Calculated properties

Task: estimate the r²SCAN ΔSCF result for an O atom (neighbours Ga at 1.85 Å (which has 4 O), Ga at 1.85 Å (4 O), Zn at 2.01 Å (3 O); 2.92 Å from the defect) at interstitial H (charge -1; as H on metal; nearest metals Zn at 1.7 Å, In at 2.2 Å, In at 2.2 Å, Ga at 2.9 Å and In at 3.3 Å) in low-density amorphous InGaZnO4 (4.75 g/cm³) (remark: not checked against measurements; a learned potential made the glass; usually not the lowest form at this charge; includes a lasting rearrangement of the glass; without the cell's charged background, about 0.2 eV higher per unit of positive charge).
Answer: O 1s core-level binding energy shift relative to the O average in the defect-free film -0.08 eV

Task: estimate the HSE06 ΔSCF on r²SCAN+rVV10 geometries result for an O atom (in C8H12HfNO2; bonded to C and Hf; accepting an H bond from O; one of 2 alike) of the adsorbed product of the step O-Hf(C5H5)(NMe2)2* + HCOOH → O-Hf(C5H5)(NMe2)(O2CH)* + HNMe2 (earlier: HfCp(NMe2)3 binds at O-H and loses NMe2 as HNMe2) on (101)-oriented α-cristobalite SiO2 with a single-silanol surface concentration of 4.9 × 10¹⁴ cm⁻² (coverage = 0.61/nm2) (remark: not checked against measurements; the product may have lower forms).
Answer: O 1s core-level shift with respect to C-bound O in gaseous HCOOH -0.86 eV

Q: What does PBEsol ΔSCF on HSE06 geometries give for an O atom (bonded to 2 Si at 1.59 to 1.78 Å with an angle of 120°; 2.3 Å from the defect's centre; 5.8 Å into the amorphous SiO2 from the interface) at interstitial H (charge -1; 6.0 Å into the amorphous SiO2 from the interface) in a stack of SiO2/Si(111) interface (remark: atoms' shifts narrowly missed their lab check; one small model of the interface)?
A: The ΔBE (O 1s, same atom, with defect minus without) is -2.44 eV, the contribution of initial-state effects to the oxygen 1s XPS shift compared with the same atom without the defect is -1.98 eV and the final-state component of the O 1s CLS vs. the same atom in the defect-free cell is -0.46 eV.

Q: What does LAK ΔSCF on r²SCAN geometries give for an O atom (neighbours Zn at 1.98 Å (which has 4 O), Zn at 2.04 Å (4 O), Zn at 2.15 Å (5 O), In at 2.29 Å (5 O), Zn at 2.29 Å (5 O)) in amorphous In-Zn mixed oxide with a molar In-to-Zn ratio of 1:3 (sample 2, generated by quenching, no defect introduced) (remark: not checked against measurements; a learned potential made the glass)?
A: The O 1s core-level binding energy shift relative to the O average in the defect-free film is -0.23 eV.